{"formula": "bare Ni(111) surface", "case": "surface Ni atom (bonded to 12 Ni; 2.0 Å below the surface's top heavy atom; one of 16 alike)", "xc": "r2SCAN ΔSCF on r2SCAN+rVV10 geometries", "remark": "about the mean of a spin-split line", "E_B(Ni 2p3/2) − E_B(substrate Ni 2p3/2) [eV]": -0.09, "initial-state contribution to the Ni 2p3/2 core-level shift relative to the substrate peak [eV]": 0.05, "screening component of the substrate-referenced nickel 2p3/2 binding-energy shift [eV]": -0.14}
{"formula": "clean NiSi(010) surface (indexed in Pnma with b as the shortest axis)", "case": "surface Ni atom (bonded to H and 4 Si; 0.1 Å above the adsorbate-free surface's top heavy atom; one of 2 alike) beside reacted SiH(NMe2)3 (split into C6H18N3Si (on Si) and H (on Ni)), coverage 0.89 per nm²", "xc": "PBEsol ΔSCF on r2SCAN+rVV10 geometries", "remark": "its lab check passed, but had no case like this; the thin slab distorts; the surface is metastable, as it has a lower form; other products may be lower", "E_B(Ni 2p3/2) − E_B(substrate Ni 2p3/2) [eV]": -0.61}
{"formula": "gaseous bis(1-dimethylamino-2-methyl-2-propoxo)nickel (Ni(dmamp)2)", "case": "Ni atom (bonded to 2 O and 2 N), isolated molecule", "xc": "PBEsol ΔSCF on r2SCAN+rVV10 geometries", "remark": "its lab check passed, but lacked some of these elements; functionals disagree widely; less sure for a transition metal in a compound", "Ni 2p3/2 chemical shift referenced to the nickel atom bonded to 4 C in the free Ni(CO)4 molecule [eV]": -3.12}